Calculated properties

We ran revPBE on MgZnO2 (Cm) (Cm order with 44% unlike pairs) and found that its calculated band gap E_g is 1.90 eV. When Mg0.5Zn0.5O (alloy) is measured, the band gap is 4.5 eV (film). When Al2TeSe (R3m) is calculated with PBE+D3(BJ), the compression modulus is 28 GPa.